DFT results

a (010)-oriented monoclinic VFe₃Si₂ surface [C2/m] was studied in r²SCAN, where its E_vac − E_F equals 4.65 eV. Within r²SCAN, the (112) surface of TiMo7 [P4/mmm] is found to have an E_vac − E_F of 4.52 eV. Within r2SCAN+rVV10, a (010)-oriented orthorhombic La₅Sb₄Te surface [Immm] is found to have an E_vac − E_F of 3.39 eV. a (010)-oriented orthorhombic HfZr₃N₂ surface [Amm2] was studied in r²SCAN, where its E_vac − E_F equals 3.32 eV. Within r2SCAN+rVV10, a (151)-oriented orthorhombic Zr₂CuGe₄ surface [Cmcm] is found to have an E_vac − E_F of 4.36 eV. a (001)-oriented orthorhombic FeCoSi surface [Pnma] was studied in r²SCAN, where its E_vac − E_F equals 4.82 eV. Within r²SCAN, a (113)-oriented tetragonal Pt₈In₂As surface [P4/mmm] is found to have an E_vac − E_F of 5.01 eV. Within r²SCAN, a (001)-oriented monoclinic Zr₆C₂N surface [C2/m] is found to have an E_vac − E_F of 4.45 eV. Within r²SCAN, a (331)-oriented Heusler Au₂HfIn surface is found to have an E_vac − E_F of 4.61 eV. a (010)-oriented monoclinic Hf₂ZrO surface [Cc] was studied in r²SCAN, where its E_vac − E_F equals 3.68 eV. a (201)-oriented tetragonal Hf₃Al₂ surface [P4₂/mnm] was studied in r²SCAN, where its E_vac − E_F equals 3.93 eV. a (112)-oriented tetragonal Ta₄GeB surface [P4/mcc] was studied in r²SCAN, where its E_vac − E_F equals 3.86 eV. a (111)-oriented tetragonal La₂GdSi₂ surface [P4/mbm] was studied in r²SCAN, where its E_vac − E_F equals 3.47 eV. Within r²SCAN, a (001)-oriented monoclinic Sc₂PtGe surface [P2₁/m] is found to have an E_vac − E_F of 2.75 eV. a (100)-oriented tetragonal V₅Ru₂Os surface [I4/mmm] was studied in r2SCAN+rVV10, where its E_vac − E_F equals 4.91 eV. The (130) surface of Pt3ZnB [Cmcm] was studied in r²SCAN, where its E_vac − E_F equals 5.20 eV. a (110)-oriented tetragonal Bi₂IrO₆ surface [P4₂/mnm] was studied in r²SCAN, where its E_vac − E_F equals 5.72 eV. a (021)-oriented orthorhombic Ba₄GaO surface [Cmcm] was studied in r²SCAN, where its E_vac − E_F equals 2.26 eV. Within r²SCAN, a (001)-oriented orthorhombic La₃IrSn surface [Pnma] is found to have an E_vac − E_F of 2.42 eV. Within r2SCAN+rVV10, a (20-1)-oriented monoclinic Nb₂PdS₆ surface [C2/m] is found to have an E_vac − E_F of 5.80 eV. a (10-10)-oriented hexagonal Y₂CTe surface [P6₃/mmc] was studied in r2SCAN+rVV10, where its E_vac − E_F equals 3.97 eV. a (10-10)-oriented rhombohedral Y₃Rh₄Hg surface [R-3m] was studied in r²SCAN, where its E_vac − E_F equals 3.43 eV. Within r²SCAN, the (111) surface of Fe6AlB2 [Immm] is found to have an E_vac − E_F of 4.79 eV. Within r²SCAN, the (130) surface of CaAg3Ga2 [Cmmm] is found to have an E_vac − E_F of 3.88 eV.